DFT results

Sr<sub>3</sub>MoO<sub>6</sub> (space group P1) by DFT-r2SCAN => compression modulus 101 GPa